First-principles data

r2SCAN predicts that CoNi intermetallic (P-3m1) has an enthalpy of formation of 0.01 eV per atom.

r2SCAN predicts that La2HfO4 (Cmce) has an enthalpy of formation of -3.38 eV per atom.

r²SCAN+rVV10 predicts that MgSn2Sb2 (magnesium tin antimonide) (P-3m1) has an enthalpy of formation of -0.15 eV per atom.

r2SCAN predicts that AuInHfO5 (gold indium hafnium oxide) (C2/c) has an enthalpy of formation of -2.01 eV per atom.

r2SCAN predicts that α-ErLiO2 has an enthalpy of formation of -3.22 eV per atom.

r²SCAN+rVV10 predicts that As2MgSe6Zr (P-1) has an enthalpy of formation of -0.82 eV per atom.

r²SCAN+rVV10 gives LiAgFe2Te4 (lithium silver iron telluride) (I-4) an enthalpy of formation of -0.23 eV per atom.

r2SCAN predicts that Sc4MnRh6Si6 (scandium manganese rhodium silicide) (Im-3m) (non-spin-polarized) has an enthalpy of formation of -0.96 eV per atom.

r2SCAN gives Mn4Al9 intermetallic (P6_3/mmc) an enthalpy of formation of -0.18 eV per atom.

r²SCAN+rVV10 predicts that RhNb2O7 (rhodium niobium oxide) (P1) has an enthalpy of formation of -2.27 eV per atom.

r2SCAN gives RuTaO5 (ruthenium tantalum oxide) (Pbam) an enthalpy of formation of -1.96 eV per atom.

r2SCAN gives diiron triselenide (P-3m1) an enthalpy of formation of -0.31 eV per atom.

r2SCAN gives Li2Y2FeS5 (lithium yttrium iron sulfide) (Cm) an enthalpy of formation of -1.78 eV per atom.

r2SCAN predicts that manganese monoarsenide (P6_3/mmc) has an enthalpy of formation of -0.41 eV per atom. Experiment gives MnAs (hexagonal, P63/mmc) a formation enthalpy of -57 kJ/mol (298 K).

r2SCAN predicts that NaNb6O36Sr3Te3W3 (P-3m1) has an enthalpy of formation of -2.33 eV per atom.

r²SCAN+rVV10 gives CrNbRuSe6 (chromium niobium ruthenium selenide) (Pc) an enthalpy of formation of -0.71 eV per atom.

r2SCAN predicts that GeN6Ti2W (Pna2_1) has an enthalpy of formation of -0.89 eV per atom.

r²SCAN+U predicts that VF2 (P42/mnm) has an enthalpy of formation of -3.00 eV per atom.

r²SCAN+U gives KSr2Ni2O6 (potassium strontium nickel oxide) (C2) an enthalpy of formation of -1.82 eV per atom.

r2SCAN predicts that Zr8O3N2 (C2/m) has an enthalpy of formation of -1.93 eV per atom.

r²SCAN+U gives BF24Fe7 (P1) an enthalpy of formation of -2.63 eV per atom.

r2SCAN predicts that CaMgGe2 (calcium magnesium germanide) (Pnma) has an enthalpy of formation of -0.49 eV per atom.

r2SCAN gives Ti2NbAl2 intermetallic (Pnma) an enthalpy of formation of -0.38 eV per atom.

r2SCAN predicts that Ti7Ru6Os3Sb4 (titanium ruthenium osmium antimonide) (R-3m) has an enthalpy of formation of -0.67 eV per atom.